DFT results

Crystal & Space group & Theory & Result \\
\hline
EuMo6S8 & R-3 & r2SCAN meta-GGA & field gradient Vzz (Eu) -15.1 ×10²¹ V/m²; field gradient's asymmetry (Eu) 0.02; quadrupole coupling size (Eu) 329 MHz; highest NQR line (Eu) 98.7 MHz; field gradient Vzz (Mo) 3.24 ×10²¹ V/m²; field gradient's asymmetry (Mo) 0.83 \\
Bi3ReO8 & I213 & r2SCAN meta-GGA & field gradient Vzz (Bi) -40.6 ×10²¹ V/m²; field gradient's asymmetry (Bi) 0.68; quadrupole coupling size (Bi) 414 MHz; highest NQR line (Bi) 66.4 MHz; field gradient Vzz (Re) -3.28 ×10²¹ V/m²; field gradient's asymmetry (Re) 0.00 \\
NaLiRuCl$_6$ & #163 & r2SCAN meta-GGA & field gradient Vzz (Cl) 18.0 ×10²¹ V/m²; field gradient's asymmetry (Cl) 0.33; quadrupole coupling size (Cl) 35.6 MHz; highest NQR line (Cl) 18.1 MHz \\
GaK2RbI4 & P2/m & r2SCAN+rVV10 & field gradient Vzz (Rb) -0.87 ×10²¹ V/m²; field gradient's asymmetry (Rb) 0.26; quadrupole coupling size (Rb) 2.81 MHz; highest NQR line (Rb) 1.42 MHz; field gradient Vzz (Ga) 0.25 ×10²¹ V/m²; field gradient's asymmetry (Ga) 0.66 \\
WPt$_4$Cu & #12 & r2SCAN meta-GGA & field gradient Vzz (W) 17.9 ×10²¹ V/m²; field gradient's asymmetry (W) 0.74; field gradient Vzz (Cu) 3.46 ×10²¹ V/m²; field gradient's asymmetry (Cu) 0.67; quadrupole coupling size (Cu) 18.4 MHz; highest NQR line (Cu) 9.86 MHz \\
Sr$_4$Au & #221 & r2SCAN meta-GGA & field gradient Vzz (Au) 0.00 ×10²¹ V/m² \\
Cs$_4$Zn$_2$PbGe & #38 & r2SCAN meta-GGA & field gradient Vzz (Ge) -2.51 ×10²¹ V/m²; field gradient's asymmetry (Ge) 0.50; quadrupole coupling size (Ge) 11.9 MHz; highest NQR line (Ge) 1.94 MHz \\
stannite Cu2HgSnTe4 & - & r2SCAN+rVV10 & field gradient Vzz (Te) 35.7 ×10²¹ V/m²; field gradient's asymmetry (Te) 0.66 \\
Zr$_2$Ni$_2$Pd$_2$InAl & #115 & r2SCAN meta-GGA & field gradient Vzz (Al) 0.19 ×10²¹ V/m²; field gradient's asymmetry (Al) 0.00; quadrupole coupling size (Al) 0.671 MHz; highest NQR line (Al) 0.201 MHz \\
CrRuF$_6$ & #148 & r2SCAN+U & field gradient Vzz (Cr) -0.081 ×10²¹ V/m²; field gradient's asymmetry (Cr) 0.00; quadrupole coupling size (Cr) 0.293 MHz; highest NQR line (Cr) 0.146 MHz; field gradient Vzz (Ru) 19.7 ×10²¹ V/m²; field gradient's asymmetry (Ru) 0.00 \\
CaPb$_3$I$_8$ & #166 & r2SCAN+rVV10 & field gradient Vzz (Ca) 0.40 ×10²¹ V/m²; field gradient's asymmetry (Ca) 0.00; quadrupole coupling size (Ca) 0.390 MHz; highest NQR line (Ca) 0.084 MHz \\
Ti$_2$Rh$_9$Sn & #123 & r2SCAN meta-GGA & field gradient Vzz (Ti) -0.08 ×10²¹ V/m²; field gradient's asymmetry (Ti) 0.00; quadrupole coupling size (Ti) 0.477 MHz; highest NQR line (Ti) 0.102 MHz; field gradient Vzz (Sn) 2.98 ×10²¹ V/m²; field gradient's asymmetry (Sn) 0.00 \\